1. NbV3Ir4 (I4/mmm): PET-OMAD-S (machine-learned potential) (remark: doubtful: the cell and its end members may not have kept one structure) energy of mixing ΔE_mix (reference states: NbIr and VIr, both in space group P4/mmm) 27.60 meV per atom
2. tetragonal NbVIr2 (P4/mmm): DFT (LDA) (remark: doubtful: it includes the strain energy of another functional's geometry) energy of mixing ΔE_mix (reference states: NbIr and VIr, both in space group P4/mmm) 17.83 meV per atom